* hydroxylated monoclinic ZrO2 (-111) facet with 4.5 μ-OH groups per nm², N atom (bonded to 2 C and Ti, and to Zr of the surface; N-C 1.47 Å, N-Ti 2.05 Å, N-surface Zr 2.38 Å) of intact adsorbed Ti(NMe2)4, θ = 0.75 nm⁻²: HSE06 ΔSCF on r2SCAN+rVV10 geometries (remark: its lab check passed, but had no case like this; a bond of the surface opens) N 1s core-level binding energy (CLBE, from the surface's pre-adsorption vacuum level, aligned to one measured peak) 402.63 eV
* N on Si's site with added H near the interface of SiO2 on Si0.75Ge0.25(001) strained to Si, 3.8 Å from interface 1 on the Si0.75Ge0.25 side: HISS (remark: one site in one model; the passivant doesn't stay bonded at the defect; not checked against measurements) energy change upon passivation, with atoms supplied by or released as H2 molecules and the Fermi energy at the center of the Si0.75Ge0.25 bandgap (negative when exothermic) -0.89 eV
* Al7BN8 (space group Cm, no. 8), Cd_B, ordered alloy: DD-RSH-CAM (remark: a charge may not be stable; the carriers may be the host's own; a further charge may be stable; this method missed its lab check) lowest thermodynamically stable charge state -3 e
* perovskite-type PbTiO3, (111) film at -2% biaxial strain, space group P1, pseudocubic axes a ≤ b ≤ c, single domain at 0 K and fixed strain: PBEsol (remark: the same calculation in r2SCAN+rVV10 missed its lab check; functionals give different space groups; the field probably drives it into or near another form; the cell is polar, so this may be a frozen ferroelectric's response; r2SCAN+rVV10 missed a lab check of how strain shifts anatase's soft mode) polarisation response to a 1 MV/cm field normal to the film, in the more polarisable sense 12.59 μC/cm2, energy stored per unit volume at a through-thickness field of 1 MV/cm of the softer polarity 7.11 J/cm³
* the reaction Rh(acac)(cod)* → Rh(CH3C(O)CHC(CH2)O)(cod)* + H* on Rh(111) precovered with 23.5 B per nm², 1.57 nm² cell, acac: acetylacetonate, cod: 1,5-cyclooctadiene: optB88-vdW//rev-vdW-DF2 (remark: the same calculation in rev-vdW-DF2 missed its lab check on clean surfaces' barriers; the surface itself rearranges; an adsorbed state may be short-lived; the layer has a lower arrangement that the search missed; the search may have missed a lower arrangement of the layer) energy barrier for the surface reaction from the adsorbed initial state 1.32 eV
* Cu(100), with half a layer of Cl in fourfold hollows (c(2×2)), recoil ejection of CuCl from the surface, CuCl with its shared ligands kicked outward normal to the surface, its Cu bonded to 8 surface Cu and 1 surface Cl atoms, its Cl atoms making 3 bonds to surface Cu, Cu 1.66 Å under the uppermost atom, 1.01 nm², 0 K, one run at 6.222 eV recoil: r2SCAN molecular dynamics maximum restoring force on CuCl 2.41 eV/Å, upward displacement of the CuCl at maximum restoring force 0.710 angstrom, polar ejection angle θ of CuCl at the moment of escape 20 degrees, E∥ of CuCl as it clears the surface 0.03 eV, KE_rot + KE_vib of CuCl as it clears the surface 0.43 eV, substrate kinetic energy as CuCl escapes from the surface 1.05 eV
* otherwise Cl-terminated Si(001)-(2×1), reaction B(CH3)3(g) → B(CH3)2* + CH3* (dissociative adsorption) at the two atoms of one dimer (bare Si and bare Si), simulation box cross-sectional area: 2.36 nm2: RPBE//r2SCAN+rVV10 (remark: not checked against measurements) adsorption energy E_ads of the reactant (negative = exothermic) 0.37 eV, relative energy of the product (non-interacting reactants taken as zero) -1.05 eV
* gaseous GaCl2(NiPr2), name: dichloro(diisopropylamido)gallium: binary-encounter-Bethe (BEB) theory on G0W0 levels//ωB97X-D3(BJ) (remark: not checked against measurements) electron impact energy at maximum σ_ion 74 eV
* cobalt disilicide (CoSi2) (space group Fm-3m, no. 225), boron trapped by the silicon vacancy, B coordinated by 4 Co and 3 Si, vacancy formation energy included, B referenced to α-rhombohedral boron and removed Si to elemental Si: r²SCAN (remark: not checked against measurements) energy of solution ΔE_sol (ZPE not included) 1.81 eV
* Rh at the Cu(111)/Ru(0001) coincidence interface, solute on the most open Cu site, 0.72 nm² per solute atom, 13:12 surface-cell match, 16.1° rotation, Ru strain -2.7% and -2.7%: r²SCAN (remark: not checked against measurements; an idealized interface, with no sites tried inside the Ru) energy change on moving the solute from a substitutional site in bulk Cu to the segregation site -0.02 eV
* the gas-phase dissociative ionization e⁻ + InCl(NMe2) → InCl + NMe2⁺ (rearranged) + 2 e⁻: r2SCAN-D4//ωB97X-D3(BJ) (remark: not checked against measurements) thermodynamic threshold (T = 0 K) 6.52 eV
* ZnO in the flat-layer P6_3/mmc-type hexagonal structure (planarity imposed), 25% of cation sites occupied by Be, epitaxially strained to the (0001) plane of the wurtzite phase at -1% biaxial strain, single Zn36Be12O48 SQS: r2SCAN+rVV10 (remark: not checked against measurements) a-axis length 3.058 angstrom, unit-cell parameter c 5.148 angstrom
* amorphous In-Ga-Zn oxide (In:Ga:Zn = 5:1:6), O atom (bonded to 1 In and 3 Zn; 3.01 Å from the defect) at an O vacancy holding one H (charge -1; as H on metal; the missing O was bonded to 2 In and 1 Ga; nearest metals Ga at 1.6 Å, In at 1.7 Å, In at 2.4 Å, Zn at 3.3 Å and Zn at 3.7 Å): r²SCAN (remark: such values missed their lab check; a learned potential made the glass; it may ionize in a larger cell; metals trap two of the electrons, and in HSE06 such forms are almost never as stable as charge +1) ¹⁷O quadrupole coupling C_Q (eQV_zz/h) 2.69 MHz, EFG asymmetry parameter η 0.14
* (101)-oriented α-cristobalite SiO2 with a single-silanol surface concentration of 4.9 × 10¹⁴ cm⁻², N atom (in a molecule with no bond to the surface; bonded to 2 C and Si; accepting an H bond from O) of intact adsorbed SiH3(NEt2), θ = 0.61 nm⁻²: r2SCAN ΔSCF on r2SCAN+rVV10 geometries (remark: not checked against measurements) core-level N 1s binding-energy shift (relative to N bonded to 2 C and Si in gaseous SiH3(NEt2)) 0.44 eV, initial-state part of the N 1s shift (relative to N bonded to 2 C and Si in gaseous SiH3(NEt2)) 1.21 eV, final-state (screening) part of the N 1s shift (relative to N bonded to 2 C and Si in gaseous SiH3(NEt2)) -0.77 eV
* NH2O⁻-mediated Si–Ge bond scission in the SiGe model cluster SiH2(GeH3)-GeH3 in water, 3 additional explicit water molecules, 1 M etchant, associative mechanism: r2SCAN-D4/SMD//B3LYP-D4 (remark: this method missed its lab check; ωB97M-V's barriers for Ge and SiGe are far above those from measured etch rates) ΔG‡(25 °C, largest rise from reactants or any earlier minimum) 34.8 kJ mol⁻¹, log₁₀(k_TST/s⁻¹) per bond (25 °C, [etchant] = 1 M) 6.7
* amorphous indium gallium zinc oxide with an atomic ratio of In:Ga:Zn = 1:3:6, Zn atom (bonded to 4 O and 1 H; to 4 O without the defect; 1.84 Å from the defect) at interstitial H (charge -1; as H on metal; nearest metals Zn at 1.6 Å, Zn at 1.8 Å, Zn at 2.6 Å, Ga at 2.9 Å and Ga at 3.4 Å): HSE06 on r2SCAN geometries (remark: such values missed their lab check; a learned potential made the glass; usually not the lowest form at this charge; includes a lasting rearrangement of the glass) QCC C_Q for Zn-67 31.8 MHz
* SiCl3CH3 on a tetragonal MoSi2(110) surface terminated by both Mo and Si atoms: detailed balance with unit sticking on rev-vdW-DF2 (remark: this method missed its lab check on binding energies) desorption rate constant at 200 °C, log10(k/s⁻¹) -0.7, desorption rate constant at 300 °C, log10(k/s⁻¹) 2.2, desorption rate constant at 400 °C, log10(k/s⁻¹) 4.3
* alpha-aluminum(III) oxide (space group R-3c, no. 167), Pt_i, charge +1, spin 1/2, about C1 symmetry, nucleus: Al with 6 O at 1.84 to 2.01 Å, 4.0 Å from the atom with the most spin: PBEsol on HSE06 geometries (remark: the isotropic part lacks core polarization) ²⁷Al isotropic hyperfine coupling constant 17.0 MHz, ²⁷Al anisotropic hyperfine constant b (A∥ = a + 2b) 1.57 MHz
* aqueous Si-O bond cleavage of Si(OH)F2-OH by HF plus HCl, 1 M pre-complexed etchant, +3 explicit H2O, associative route: ωB97M-V/C-PCM//B3LYP-D4 (remark: this method missed its lab check) ΔG‡(25 °C, largest rise from reactants or any earlier minimum) 46.0 kJ mol⁻¹, per-bond log10 TST rate (rate in s⁻¹) for 1 M preassociated etchant at T = 25 °C 4.7
* cassiterite (tin(IV) oxide), Ga_Sn-Ga_Sn, charge -1, spin 1/2, about Cs symmetry, nucleus: Ga with 6 O at 1.92 to 2.17 Å, part of the defect, 2.17 Å from the atom with the most spin: DD-PBE0 on HSE06 geometries ⁶⁹Ga quadrupole coupling constant -10.7 MHz, local spin population from Voronoi analysis -0.006 electrons
* short-circuited Au(111)/ZrO2(001)/Au(111) capacitor with a polar Pca2_1 film, single-domain film of 8 cation layers, sharp interfaces, fcc Au electrodes strained to the film lattice, P relative to cubic fluorite: TASK on r2SCAN+rVV10 geometries (remark: the same calculation in HSE06 missed its lab check; an electrode reconstructed) electron barrier height for polarization directed away from the interface 3.07 eV, electron injection barrier at the electrode to which the polarization points 3.26 eV, Φp (P pointing away from the interface) 2.11 eV, Φp (P pointing toward the interface) 1.92 eV
* CH3Cl on the (001) face of Al/Cu-terminated η2-CuAl in the b < c < a setting: detailed balance with unit sticking on optB88-vdW//rev-vdW-DF2 (remark: the same calculation in rev-vdW-DF2 missed its lab check on binding energies) desorption rate constant at 200 °C, log10(k/s⁻¹) 10.2, desorption rate constant at 300 °C, log10(k/s⁻¹) 10.9, desorption rate constant at 400 °C, log10(k/s⁻¹) 11.4
* zinc-blende SiGe (space group F-43m), P on Ge's site next to a vacancy of Ge, an ordered alloy, net spin 1 μB at charge 0 and 0 μB at charge -1: DD-r2SCAN (remark: the same atoms are lower as another defect; it has rearranged away from the named sites; a lower electronic state was found; one vibration describes it poorly; from an extrapolated curve; such barriers missed their lab check, and real ones can be far lower) classical hole-capture energy barrier from the crossing of the configuration-coordinate curves, initial charge -1 0.26 eV, Marcus-theory energy barrier to hole capture, initial charge -1 0.08 eV
* gas-phase dissociative ionization e⁻ + Zr(OMe)4(PH3) → Zr(OMe)3(PH3) + OCH3⁺ (rearranged) + 2 e⁻: PBE0-D3(BJ)//ωB97X-D3(BJ) (remark: not checked against measurements) thermodynamic threshold (T = 0 K) 11.88 eV
* HCN(ads) → CH(ads) + N(ads) on Si-terminated NbSi2(10-12) at an N precoverage of 2.0 nm⁻², slab area 1.53 × 10⁻¹⁴ cm² per cell: r2SCAN+rVV10//rev-vdW-DF2 (remark: the same calculation in rev-vdW-DF2 missed its lab check on clean surfaces' barriers; the surface itself rearranges; the search may have missed a lower arrangement of the layer; any barrier to entering the layer is left out) apparent activation energy relative to the gas-phase reactant -1.17 eV
* N vacancy decorated with 2 F atoms in the interfacial region of Si3N4 on the polar faces of Al0.25Ga0.75N, d = 1.2 Å into a-Si3N4 from the metal-polar (0001) Al0.25Ga0.75N interface (#1): HSE06 (remark: one site in one model; not checked against measurements) energy change upon passivation, with atoms supplied by or released as F2 molecules and the Fermi energy at the center of the Al0.25Ga0.75N bandgap (negative when exothermic) -8.40 eV, passivation reaction energy (negative if exothermic) from 2 HF, releasing H2 (Fermi level at mid-gap of Al0.25Ga0.75N) -2.59 eV
* Er-doped anatase TiO2 with 2 Er substituting for Ti and 1 oxygen vacancy per 8 formula units, lowest-energy config. found, stress σ = 0, s.g. P1, ideal anatase axes a ≤ b: LDA (remark: not checked against measurements; the anatase cell is probably only metastable) maximum absolute deviation of the lattice angles α, β, γ from 90° 16.2 degrees
* pristine monoclinic HfO2(-111), surface Hf atom (bonded to 6 O, and to Cl of the adsorbate; 1.3 Å below the adsorbate-free surface's top heavy atom; one of 4 alike) beside reacted PCl3 (split into Cl2P (on Hf and O) and Cl (on Hf)), θ = 0.76 nm⁻²: PBEsol ΔSCF on r2SCAN+rVV10 geometries (remark: its lab check passed, but had no case like this; other products may be lower; less sure for a transition metal in a compound) Hf 4f7/2 binding energy shift relative to the substrate peak 0.13 eV
* amorphous indium gallium zinc oxide with an atomic ratio of In:Ga:Zn = 3:2:1, Ga atom (neighbours O at 1.85, 1.89, 1.97 and 2.18 Å; H at 1.67 Å; nearest metal In at 3.05 Å; 1.67 Å from the defect) at an O vacancy holding one H (charge +1; as H on metal; the missing O was bonded to 1 In, 1 Ga and 1 Zn; nearest metals Ga at 1.7 Å, In at 2.0 Å, Zn at 3.2 Å, Ga at 3.2 Å and In at 3.7 Å): r²SCAN (remark: not checked against measurements; a learned potential made the glass; includes a lasting rearrangement of the glass; without the cell's charged background, about 0.2 eV higher per unit of positive charge; with the core hole its sign may differ) initial-state ΔBE(Ga 1s) vs. the Ga mean in the defect-free film 0.49 eV, initial-state Ga 1s core-level binding energy shift relative to the same atom in the defect-free structure 0.66 eV
* indium monophosphide (InP) (space group F-43m, no. 216), H_i at the 90° In-core Shockley partial, Burgers vector 1/6⟨112⟩, line along ⟨110⟩, glide plane (111), core structure: glide set, with the double-period reconstruction, one defect per 16.7 Å of line: r²SCAN nearest-neighbour distance of H in the bulk, charge state +1 1.42 angstrom, Löwdin charge of H in the bulk, charge state +1 -0.02 e
* C54-TiSi2(111) surface step SiH2Cl2(a) → SiHCl2(a) + H(a) (Si-terminated, 10.3 CH3/nm² preadsorbed), slab area 1.36 × 10⁻¹⁴ cm² per cell: optB88-vdW//rev-vdW-DF2 (remark: the same calculation in rev-vdW-DF2 missed its lab check on clean surfaces' barriers; the surface itself rearranges; the layer rearranges into a lower form than its reference; an adsorbed state may be short-lived; the layer has a lower arrangement that the search missed; counts from the reactant's rearranged layer; may include a further rebuilding of the surface; the barrier may be too low, as DFT didn't follow the whole path) energy barrier for the surface reaction from the adsorbed initial state 1.78 eV
* clean Al(111) surface after addition of 29.0 H/nm², recoil ejection of Al from the surface, kick along the outward normal to the Al atom, which has 6 Al-H and 1 Al-Al bonds to the surface and lies 1.93 Å below the highest atom, 0.83 nm² cell at 0 K, one trajectory after a recoil of 6.317 eV: r2SCAN molecular dynamics polar ejection angle θ of AlH3 at the moment of escape 23 degrees, E∥ of AlH3 as it clears the surface 0.02 eV, KE_rot + KE_vib of AlH3 as it clears the surface 0.26 eV, substrate kinetic energy as AlH3 escapes from the surface 1.25 eV, maximum atomic displacement in the slab as the AlH3 clears the surface 1.95 angstrom